With phonons alone in PBEsol, at 300 K, we obtain for ZnPd2 [I4/mmm] a 300 K mean free path of conduction electrons of 37.1 nm.

Calculations on HoB2C2 [P4/mbm] with GGA-PBEsol yield an αK_T (PBEsol, 300 K) of 3.01 MPa/K and a magnitude of the PBEsol mean coefficient of linear thermal expansion α_L at 300 K of 6.2 10⁻⁶/K.

Calculations on PbSb2S4 [R-3m] with r2SCAN+rVV10 yield an electron density-of-states effective mass of 0.56 m0, an effective electron mass m_n* in the direction of lowest mass of 0.18 m0, a maximum directional electron effective mass of 30.24 m0, an energy separation to the next conduction band at the CBM of 0.98 eV, a hole DOS mass of 1.04 m0 and a hole effective mass in the lightest direction of 0.75 m0.

Calculations on lithium cesium tungstate (CsLiWO4) [P6_3] with r²SCAN yield a static ε_r of 5.6.